First-principles data

ordered ZnSe0.5Te0.5 [Cm], (010) surface, 6.2-Å-thick slab by HSE -> ionization potential (IP) 5.99 eV
Al3BN2P2 [P3m1], (11-20) surface, 8.2-Å-thick slab by HSE12s (remark: doubtful: this k-mesh is coarse for a metal) -> ionization potential (IP) 5.34 eV
Al2BP3, thin (100)-oriented layer, slab thickness of about 7 Å, indexed in the ordered cell, P atoms nearest the surface replaced with As by r²SCAN -> ionization potential (IP) 5.54 eV
Ga3Al2As2Sb3 [I-4m2], (100) surface, 6.3-Å-thick slab by r²SCAN (remark: doubtful: the cells may differ in a second way, such as a distortion that only some of them made, so their differences needn't come from the stated change) -> ionization potential (IP) 4.93 eV
NbMnCoGa [F-43m], (110) surface, 4.2-Å-thick slab by HSE (remark: doubtful) -> ionization potential (IP) 4.56 eV
BaMgS2 [Pnma], (001) surface, 20.7 Å film by r2SCAN+rVV10 -> ionization potential (IP) 5.95 eV
K2Cd3SnP4 [Cm], (010) surface, 8.6 Å film by BEEF-vdW -> ionization potential (IP) 4.44 eV
TaCoCuAl [F-43m], (110) surface, 4.2-Å-thick slab by WC -> ionization potential (IP) 4.39 eV
BaMnAs2O8 [C2/m], (110) surface, 8.9-Å-thick slab by PBEsol+U (remark: not the ground state) -> ionization potential (IP) 6.21 eV
Na2ZrTeO6 [R-3], (11-20) surface, 11.1-Å-thick slab by GGA-PBEsol -> ionization potential (IP) 6.57 eV
InAl4As3Sb2 [C2], (100) surface, 4.7-Å-thick slab by r²SCAN -> ionization potential (IP) 4.91 eV
MgBi2Te4 [R-3m], ultrathin sheet, 2-layer slab by HSE06+D3 -> ionization potential (IP) 5.26 eV
Rb2AgRhCl6 [Fm-3m], (110) surface, 7.0-Å-thick slab by MS-B86bl -> ionization potential (IP) 5.99 eV
TaO2 [P21/c], (010) surface, 9.6-Å-thick slab by optB88-vdW -> ionization potential (IP) 4.78 eV
TlInF3 [C2/m], (110) surface, 8.4-Å-thick slab by r2SCAN+SOC -> ionization potential (IP) 6.24 eV
PbMnBr4 [P2/m], ultrathin sheet, 1L by LDA -> ionization potential (IP) 6.19 eV
GeSiO4 [Cmmm], (010) surface, 9.2 Å film by r²SCAN -> ionization potential (IP) 7.86 eV
PdF3 [P321], (10-10) surface, 6.3-Å-thick slab by r²SCAN -> ionization potential (IP) 8.27 eV
MoSSe, ultrathin sheet by HSE (remark: doubtful) -> ionization potential (IP) 6.48 eV
Si2CGe [Fmm2], (100) surface, 5.2 Å film by r²SCAN -> ionization potential (IP) 5.06 eV
Ca3TaN3 [Cmcm], (001) surface, 10.2-Å-thick slab by r²SCAN -> ionization potential (IP) 3.27 eV
MgY2GeO6 [R-3], (11-20) surface, 10.8 Å film by GGA-PBEsol -> ionization potential (IP) 6.31 eV
MgLuAlO4 [R3m], (11-20) surface, 6.7 Å film by HSE -> ionization potential (IP) 6.56 eV
RbZnP [P63/mmc], (11-20) surface, 6.1 Å film by HISS -> ionization potential (IP) 4.24 eV
C3NH5Br, ultrathin sheet by SCAN -> ionization potential (IP) 7.01 eV
ordered W0.6Mo0.4S2, ultrathin sheet by GGA-PBEsol -> ionization potential (IP) 5.83 eV
Sr2ZnPAs [Cmc21], (110) surface, 16.3-Å-thick slab by HISS -> ionization potential (IP) 3.10 eV
Zr3S2Se4, neutral S-on-Se antisite (site 2 of 2) in a sheet, 27-atom cell by LDA -> ionization potential (IP) 6.05 eV
RbHgBr3 [C2/m], (001) surface, 15.3-Å-thick slab by GGA-PBEsol -> ionization potential (IP) 6.31 eV
SiSb2Te4 [R-3m], sheet, 1 layer by r2SCAN+rVV10 -> ionization potential (IP) 4.77 eV
SnSSe, Sb_S defect in a sheet, substitution level 1/12 by HSE (remark: doubtful) -> ionization potential (IP) 6.36 eV
SiC, P substituting for Si in a sheet, 2.78% P by GGA-PBEsol -> ionization potential (IP) 3.24 eV